crystal  space group  method  calculated E_gap [eV]
ScAgGa  #187  r²SCAN  0.00